Relaxed structures from a DFT study of the etch step (*N)2(*NH)SiCl + HF(g) → (*N)2SiClF···*NH2 (HF adding across the Si-N back bond (to *NH)) on β-Si3N4(0001) with 6.0 NH2 and 6.0 NH per nm²

They can include metastable forms, forms that only their symmetry keeps from distorting, and reference structures, such as a clean host or a free molecule. Many lattices were held, and may come from another functional. Learned potentials proposed many of the starting structures, and made any amorphous part.

A slab (1 Cl, 1 F, 44 H, 68 N and 45 Si atoms), relaxed in r2SCAN+rVV10 with the first 60 atoms held:
159
Lattice="13.1581 0 0 -6.5791 11.3953 0 0 0 25" pbc="T T F"
H 10.907 0.976 6
H 6.859 1.361 6
H 1.971 1.461 6
H 4.328 4.775 6
H 0.28 5.159 6
H 8.55 5.26 6
H -2.251 8.573 6
H 6.859 8.958 6
H 1.971 9.058 6
H 4.546 1.866 6.36
H -0.657 2.727 6.36
H 9.269 3.005 6.359
H -2.033 5.664 6.36
H 5.922 6.525 6.36
H 2.689 6.803 6.359
H 4.546 9.463 6.36
H -0.657 10.323 6.36
H -3.89 10.602 6.359
N 8.772 0 7.197
Si 10.487 0.212 7.197
Si 7.731 1.379 7.197
Si 1.52 2.207 7.197
N -0.203 2.392 7.197
N 4.609 2.426 7.197
N 8.752 2.779 7.197
N 2.193 3.798 7.197
Si 3.908 4.011 7.197
Si 1.152 5.177 7.197
Si 8.099 6.006 7.197
N -1.97 6.225 7.197
N 6.376 6.191 7.197
N 2.173 6.577 7.197
N -4.386 7.597 7.197
Si -2.672 7.809 7.197
Si 7.731 8.975 7.197
Si 1.52 9.804 7.197
N -0.203 9.989 7.197
N 4.609 10.023 7.197
N -4.406 10.375 7.197
N 4.386 0 8.649
N 10.985 1.02 8.649
N 1.97 1.372 8.649
N 6.783 1.406 8.649
Si 5.059 1.591 8.649
Si -1.152 2.42 8.649
Si 9.251 3.586 8.649
N -2.193 3.799 8.649
N 4.406 4.818 8.649
N 0.203 5.205 8.649
N 8.549 5.171 8.649
Si -1.52 5.389 8.649
Si 5.427 6.218 8.649
Si 2.672 7.384 8.649
N 4.386 7.597 8.649
N -2.173 8.617 8.649
N 1.97 8.969 8.649
N 6.782 9.003 8.649
Si 5.059 9.188 8.649
Si -1.152 10.017 8.649
Si -3.908 11.183 8.649
N 8.775 -0.001 10.129
Si 10.494 0.198 10.102
Si 7.741 1.39 10.101
Si 1.507 2.211 10.097
N -0.218 2.384 10.097
N 4.618 2.415 10.095
N 8.763 2.791 10.093
N 2.19 3.799 10.123
Si 3.911 4.001 10.102
Si 1.156 5.19 10.101
Si 8.088 6.007 10.104
N -1.964 6.21 10.094
N 6.361 6.192 10.096
N 2.176 6.591 10.093
N -4.386 7.6 10.13
Si -2.663 7.797 10.103
Si 7.737 8.986 10.1
Si 1.505 9.805 10.101
N -0.218 9.99 10.093
N 4.617 10.008 10.094
N -4.404 10.393 10.092
Si -3.899 11.196 11.549
N 4.395 0.005 11.639
N 10.998 0.989 11.561
N 1.963 1.378 11.56
N 6.803 1.417 11.556
Si 5.085 1.59 11.552
Si -1.167 2.401 11.557
Si 9.248 3.604 11.554
N -2.19 3.793 11.646
N 4.4 4.805 11.554
N 0.212 5.219 11.552
N 8.544 5.179 11.554
Si -1.508 5.384 11.558
Si 5.412 6.205 11.554
Si 2.659 7.4 11.554
N 4.377 7.593 11.64
N -2.162 8.596 11.556
N 1.948 8.975 11.556
N 6.788 9.015 11.558
Si 5.066 9.176 11.553
Si -1.162 10.003 11.555
N -0.159 2.413 12.944
N 4.578 2.466 12.929
N 8.762 2.723 12.933
N -2.017 6.248 12.94
N 6.424 6.207 12.918
N 2.162 6.532 12.938
N -0.163 10.016 12.94
N 4.547 10.025 12.948
N -4.378 10.307 12.908
Si 10.476 0.219 13.026
Si 7.73 1.365 13.02
Si 1.527 2.246 12.981
Si 3.907 4.034 13.027
Si 1.136 5.169 13.016
Si 8.114 5.997 13.027
Si -2.68 7.822 13.024
Si 7.753 8.959 12.992
Si 1.529 9.804 13.021
N 2.196 3.809 13.14
N 8.771 7.591 13.168
N 2.192 11.391 13.181
H 9.514 2.687 13.623
H -0.497 3.091 13.629
H -2.437 5.623 13.632
H 2.918 6.485 13.623
H 4.049 9.396 13.585
H -3.679 10.335 13.647
H -0.516 10.678 13.632
H 4.357 1.849 13.704
H 5.999 6.584 13.76
H 5.97 9.669 14.288
N 10.926 1.114 14.428
N 6.737 1.31 14.435
N 0.148 5.061 14.421
N 8.661 5.179 14.442
N -2.249 8.714 14.437
N 2.102 8.974 14.42
H 8.361 4.216 14.526
N 4.287 4.905 14.455
N 6.801 9.1 14.481
H 11.907 1.302 14.583
H 6.175 2.125 14.641
H -0.529 5.788 14.601
H 1.799 8.022 14.568
H -1.267 8.901 14.588
Cl 2.02 1.311 14.799
H 5.218 5.159 14.751
H 7.363 9.629 15.147
H 6.487 7.915 15.177
H 10.473 0.818 15.283
H 7.23 1.006 15.266
H 3.701 4.698 15.253
H 0.614 4.756 15.265
H 8.392 5.695 15.276
H -2.69 8.374 15.283
H 2.09 9.509 15.278
F 6.299 7.005 15.672
